DFT results

| crystal | space group | case | method | remark | result | experiment |
|---|---|---|---|---|---|---|
| ZrSe3 | P21/m | -0.75% uniaxial strain along [100] | r²SCAN+D3(BJ) | - | strain energy Es 0.472 meV per atom; axial stress under uniaxial loading (tensile positive) -0.796 GPa | - |
| ordered MgGa0.5Al1.5O4 | Cm, No. 8 | -0.75% strain applied along the [010] axis | PBEsol+D3 | - | theoretical min. direct gap 3.374 eV | - |
| GaAl2Sb3 | Cc, No. 9 | - | MACE-MPA-0 (machine-learned potential) | - | formation energy per atom -0.17 eV atom⁻¹ | - |
| lanthanum lutetium oxide (LaLuO3) | P3m1, No. 156 | +1.5% biaxial strain parallel to (0001) | HSE06@PBE | - | theoretical min. direct gap 6.356 eV | unstrained LaLuO3 (perovskite, Pnma): optical gap = 5.6 eV |
| Mn3Fe3Ge2 | P-6m2, No. 187 | -1.5% strain applied along the [0001] axis | PBEsol | - | strain averaged over the two transverse directions 0.476 % | - |
| NiAg | R-3m | - | PBE | - | formation energy per atom 0.27 eV atom⁻¹ | - |
| ordered Ge0.5Si0.5C | R3m, No. 160 | pressurized to 4 GPa | GFN1-xTB (tight binding) | - | mean atomic volume 12.3 Å³ per atom | - |
| ordered PbTi0.5Hf0.5O3 | Pmm2, No. 25 | -2% biaxial strain parallel to (001) | PBE | - | theoretical min. direct gap 2.307 eV | - |
| RuCo4Si10 | I4/mmm | - | r2SCAN | - | theoretical VBM–CBM gap 0.00 eV | - |
| ordered PtSi0.25Ge0.75 | Pm, No. 6 | +2% biaxial strain parallel to (100) | optB88-vdW | - | mean atomic volume 17.3 Å³ per atom | - |
| MnPbCl6 | R3, No. 146 | with the lattice vectors of MnGeCl6 | LDA | - | maximum site-projected spin moment 2.595 μ_B | - |
| cubic BTO | Pm-3m, No. 221 | +2.4% (001) biaxial strain, out-of-plane dimension fixed | HSE06 | - | theoretical VBM–CBM gap 2.83 eV | unstrained BaTiO3 (Pm-3m): band gap = 3.41 eV (thermal gap from high-temperature equilibrium conductivity (above 600 C), conductivity minimum vs PO2) |
| CdPtH6 | R-3 | - | PBE | - | K0 28 GPa | - |
| ordered GeS0.5Se0.5 | Pmn21, No. 31 | -1.5% (010) biaxial strain, out-of-plane dimension fixed | rev-vdW-DF2 | - | me* 0.27 m_e | - |
| PbLa2ZrO6 | R32, No. 155 | - | rSCAN | doubtful: it includes the strain energy of another functional's geometry | formation energy per atom -2.94 eV atom⁻¹ | - |
| Sr2MgWO6 | I4/m | +1.6% uniaxial strain along [001] | PBE | - | mean atomic volume 12.9 Å³ per atom | - |